{"formula": "CN", "sg": "F4̄3m", "xc": "DFT-HSE06", "remark": "doubtful: it includes the strain energy of another functional's geometry", "relative energy E_rel (reference: Pnnm structure) [meV atom⁻¹]": 2294}